Computed values

An ordered monolayer of the thiol C6H5F9S (R-SH → RS* + H*, R = 1H,1H,2H,2H-perfluorohexyl, H* on a surface anion) on bare α-Al2O3(0001) slab (3.41 molecules per nm², 2 per cell) was studied in rev-vdW-DF2, where its no. of gauche bonds in tails equals 1 per cell, its average number of molecule–surface bonds equals 1.5 per molecule, its d(F_mol–Al_surf) equals 2.00 Å and its average S–Al bond length (molecule–surface) equals 2.21 Å.
Within rev-vdW-DF2, an ordered monolayer of the phosphonic acid C4H11O3P (R-PO(OH)2 → RPO3* + H2, R = butyl) on adsorbate-free Cu(100) surface (4.51 molecules per nm², 2 per cell) is found to have a no. of gauche bonds in tails of 0 per cell, an average number of molecule–surface bonds of 4 per molecule and an average O–Cu bond length (molecule–surface) of 1.97 Å.